Task: estimate the PBEsol result for LiNbWO6 (P3).
Answer: formation enthalpy -2.40 eV atom⁻¹

Task: estimate the r2SCAN result for RbYO2 (P63/mmc).
Answer: formation enthalpy -2.96 eV atom⁻¹

Task: estimate the PBEsol result for TaH (P4/nmm).
Answer: smallest principal value of the phonon-limited resistivity tensor at room temperature 10.09 uOhm cm, resistivity anisotropy ρ_max/ρ_min 1.53, electron-phonon resistivity at 77 K in the Ziman approximation 1.95 uOhm cm, temperature coefficient of the phonon-limited resistivity at room temperature 0.39 % per K, τ_Drude(300 K) 17.9 fs and plasma frequency (PBEsol) 4.89 eV

Q: What does PBEsol give for LiCu2As (Fm-3m)?
A: The formation enthalpy is -0.18 eV atom⁻¹.

Task: estimate the HSE06 result for BiAuO2 (C2/m).
Answer: theoretical E_gap 1.91 eV

Q: What does r2SCAN give for tripotassium vanadate (I-42m) (remark: without LO-TO splitting)?
A: The ω_max(Γ) is 828 cm^-1.

Task: estimate the HSE06 result for rubidium hexafluoroarsenate (R-3).
Answer: theoretical E_gap 8.33 eV

Task: estimate the PBEsol result for Li2RhGa (F-43m).
Answer: bulk resistivity at room temperature 7.9 uOhm cm

Task: estimate the r2SCAN result for KLiBaZnF6 (F-43m).
Answer: electronic dielectric constant 2.34, wavenumber of the lowest optical phonon at the Γ point 74 cm^-1 and maximum zone-center phonon frequency with LO-TO splitting 477 cm^-1

Q: What does phonons alone in r2SCAN, at 300 K give for YThP2 (I41/amd)?
A: The mean free path of conduction electrons at room temperature with the r2SCAN meta-GGA is 12.2 nm.

Q: What does r2SCAN give for LiSr2PdH6 (P4/mmm)?
A: The mean atomic volume is 11.3 Å³ per atom.

Q: What does r2SCAN give for Ca2BrF2 (I4/mmm)?
A: The optical transmission window width above the lowest-energy plasmon is 2.80 eV, the hyperbolic bandwidth is 0.65 eV, the chroma √(a*² + b*²) is 12, the L* is 29, the redness (a*) is 9 and the b* (yellowness/blueness) is -8.